InBiSbTe (space group P-1, triclinic); hybrid DFT (HSE06) (remark: doubtful: it includes the strain energy of another functional's geometry); ΔH_mix relative to InSb2Te (P-1) and InBi2Te (P-1): -6.324 meV/atom